Simulation summary

With r²SCAN+rVV10, we obtain for an F atom (bonded to Ta of the surface; one of 2 alike) of reacted CF4 (split into CF2 (on Ta) and 2 × F (on Ta)) on distorted form of the adsorbate-free c-TaN(100) surface (0.65 nm⁻² coverage) (remark: the thin slab distorts; the surface is metastable, as it has a lower form; other products may be lower) a bond length F-Ta (to the surface) of 1.91 Å and a height above the adsorbate-free surface's top heavy atom of 1.4 Å.